CaMgTe2 (P-4m2, #115) by PBEsol (remark: doubtful: the cell and its end members may not have kept one structure) -> energy relative to the composition-weighted average of MgTe and CaTe in their F-43m forms 24.09 meV atom⁻¹